1. Fe6Ga2C (P4/mmm): DFT-PBEsol density of states within about 0.4 eV of the Fermi level 0.829 states/eV per atom, spin polarisation near the Fermi level -47.35 %, largest spin moment on one atom 2.219 μB
2. TiGaAl (I-4m2), zinc at the aluminum position (Zn_Al) (next to 8 Al and 4 Ti), 1-in-8 replacement: DFT-PBE density of states within about 0.4 eV of the Fermi level 0.433 states/eV per atom
3. MgPd6Au (P4/mmm): DFT-PBE density of states within about 0.4 eV of the Fermi level 0.841 states/eV per atom
4. Ba2Ag2PBi (P-6m2): DFT-PBEsol (remark: doubtful) density of states within about 0.4 eV of the Fermi level 0.132 states/eV per atom
5. C15 HfZn2 (Fd-3m), scandium at the hafnium position (Sc_Hf), 1-in-8 replacement: DFT-r2SCAN (remark: doubtful) density of states within about 0.4 eV of the Fermi level 0.853 states/eV per atom
6. GeSi3C3Sn (P3m1), neutral germanium-site vacancy (V_Ge), 32-atom simulation cell: DFT-PBE density of states within about 0.4 eV of the Fermi level 0.106 states/eV per atom
7. Mo2Pt4NiSi5 (Pm): AM05 density of states within about 0.4 eV of the Fermi level 0.465 states/eV per atom
8. Ta3V3B4 (P2/m), N substituting for B (site 1 of 2), 25% N: r2SCAN+D3(BJ)-ATM+SOC (remark: doubtful: the average over energy may be far from the value at the Fermi level itself, and can even change the other way) density of states within about 0.4 eV of the Fermi level 0.344 states/eV per atom
9. SnSi3 (Pmma): DFT-PBE density of states within about 0.4 eV of the Fermi level 0.145 states/eV per atom
10. NaCl-type AlAs: DFT-PBE density of states within about 0.4 eV of the Fermi level 0.378 states/eV per atom
11. linnaeite (Co3S4), selenium at the sulfur position (Se_S), Se doping level: 12.5%: DFT-PBE density of states within about 0.4 eV of the Fermi level 0.630 states/eV per atom
12. NiPtAs4 (P21/c): DFT-PBE density of states within about 0.4 eV of the Fermi level 0.195 states/eV per atom
13. Ti5Nb (P6/mmm): DFT-r2SCAN density of states within about 0.4 eV of the Fermi level 1.150 states/eV per atom
14. VS2, Hf substituting for V in a sheet, 1 in 12: DFT-PBEsol density of states within about 0.4 eV of the Fermi level 0.549 states/eV per atom, spin polarisation near the Fermi level 0.30 %, largest spin moment on one atom 0.439 μB
15. WMo3Co4 (P-6m2): DFT-PBE (remark: doubtful) density of states within about 0.4 eV of the Fermi level 1.144 states/eV per atom, largest spin moment on one atom 0.555 μB
16. IrRuNi2Cu4Al8 (Immm): rSCAN density of states within about 0.4 eV of the Fermi level 0.349 states/eV per atom
17. Zr3TaAl2C2 (P3m1), oxygen at the carbon position (O_C) (next to 6 Zr), 1-in-8 replacement: DFT-PBE density of states within about 0.4 eV of the Fermi level 0.355 states/eV per atom
18. TaMoS4 (P-6m2), vanadium at the molybdenum position, 1-in-4 replacement: DFT-PBEsol (remark: doubtful) density of states within about 0.4 eV of the Fermi level 0.450 states/eV per atom
19. TaSnS4 (P-3m1), neutral tin-site vacancy (V_Sn), 24-atom simulation cell: DFT (LDA) density of states within about 0.4 eV of the Fermi level 0.657 states/eV per atom
20. TiRuO4 (P-421m), neutral ruthenium-site vacancy (V_Ru), 24-atom simulation cell: DFT-r2SCAN (remark: doubtful: the average over energy may be far from the value at the Fermi level itself, and can even change the other way) density of states within about 0.4 eV of the Fermi level 0.474 states/eV per atom
21. Pt3PdSi2 (Amm2), neutral palladium-on-platinum antisite (Pd_Pt) (site 1 of 4), 36-atom simulation cell: DFT-PBEsol density of states within about 0.4 eV of the Fermi level 0.192 states/eV per atom
22. MgIn2 (C2/m), neutral magnesium-on-indium antisite (Mg_In), 27-atom simulation cell: r2SCAN+rVV10 density of states within about 0.4 eV of the Fermi level 0.383 states/eV per atom
23. LaNi2P2 (I4/mmm), cobalt at the nickel position (Co_Ni), 1-in-10 replacement: revPBE density of states within about 0.4 eV of the Fermi level 0.529 states/eV per atom, spin polarisation near the Fermi level -5.43 %, net spin moment of the cell 0.487 μB, largest spin moment on one atom 0.452 μB
24. PtSSe (C2/m), antimony at the platinum position (Sb_Pt) (next to 2 S and 4 Se), Sb doping level: 8.33%: DFT-PBE density of states within about 0.4 eV of the Fermi level 0.204 states/eV per atom